DFT results

We ran PBEsol on the (10-10) surface of Sr2MgS3 (P-3m1, No. 164) (3.5 Å film) and found that its calculated Eg^dir is 1.140 eV. We ran HSE06 on the (11-20) surface of In2AlNAs2 (P3m1, No. 156) (5.9 Å film) and found that its calculated Eg^dir is 1.366 eV. We ran PBEsol on the (11-20) surface of CsAuF6 (R-3m) (16.1 Å film) and found that its calculated Eg^dir is 2.319 eV. When Ba2CdSb2 (Cmc21) is calculated with HSE06, the calculated Eg^dir is 1.033 eV. When a sheet of HfPtS3Se (Pm) (1 layer) is calculated with HSE06+D3, the calculated Eg^dir is 2.101 eV and the reciprocal of the direction-averaged inverse hole effective mass is 0.566 m_e. We ran HSE06 on the (010) surface of MgZn3SSe3 (Cm, No. 8) (10.0 Å film) and found that its calculated Eg^dir is 3.259 eV. When the (11-20) surface of CdZn4Se2Te3 (R3m) (4.2 Å film) is calculated with PBEsol, the calculated Eg^dir is 2.321 eV. When the (100) surface of CdSbP (C2, No. 5) (4.4 Å film) is calculated with HISS, the calculated Eg^dir is 1.811 eV. We ran HSE06 on the (100) surface of BaSO4 (Pnma, No. 62) (8.8 Å film) and found that its calculated Eg^dir is 6.230 eV. We ran HSE06 on the (010) surface of HgZnS2 (Pna21) (11.9 Å film) and found that its calculated Eg^dir is 2.323 eV. When ZnSnF6 (R-3, No. 148) is calculated with BEEF-vdW, the calculated Eg^dir is 4.031 eV. When the (100) surface of Al3B2As5 (I-4m2) (7.4 Å film) is calculated with HISS, the calculated Eg^dir is 1.712 eV. When the (110) surface of Ga2GeSe (I-42d, No. 122) (6.1 Å film) is calculated with vdW-DF-cx, the calculated Eg^dir is 0.359 eV. We ran GW (G0W0 from PBEsol) on a nanosheet of Bi2STeI2 (Pm, No. 6) (3 layers) and found that its calculated Eg^dir is 1.827 eV. We ran PBE0@PBE on BiSbSeTe2 (Cm) and found that its calculated Eg^dir is 1.249 eV. We ran HSE12s on the (100) surface of Cs2RbI3 (Immm, No. 71) (10.6 Å film) and found that its calculated Eg^dir is 4.342 eV.